DFT results

Task: estimate the r2SCAN+rVV10 result for a Ge atom (bonded to 4 C) of gaseous tetraethylgermane (GeEt4) (isolated molecule).
Answer: bond length Ge-C 1.96 Å